Calculated properties

r²SCAN run on Ni₄MnZr (F4̄3m, cubic) finished: reflectivity at 450 nm = 47 %, reflectivity at 550 nm = 61 %, reflectivity at 633 nm = 68 %, reflectivity at 650 nm = 69 %
r2SCAN+rVV10 run on C₆H₈MnN₈O₄ (Pnnm, orthorhombic) (remark: elastically unstable) finished: 11 component of the elastic stiffness tensor in Voigt notation = 78.7 GPa, 12 component of the elastic stiffness tensor in Voigt notation = 6.6 GPa, 13 component of the elastic stiffness tensor in Voigt notation = 3.6 GPa, 22 component of the elastic stiffness tensor in Voigt notation = 39.3 GPa, 23 component of the elastic stiffness tensor in Voigt notation = 22.1 GPa, 33 component of the elastic stiffness tensor in Voigt notation = 15.1 GPa
r²SCAN run on La2RuCu3Ge4 (P-4m2) finished: average Bader charge of La = 1.54 e, average Bader charge of Ru = -0.60 e, average Bader charge of Cu = -0.27 e, average Bader charge of Ge = -0.42 e
r²SCAN run on MnScLaGe₂ (I4̄m2, tetragonal) finished: average Bader charge of La = 1.46 e, average Bader charge of Sc = 1.45 e, average Bader charge of Mn = 0.18 e, average Bader charge of Ge = -1.54 e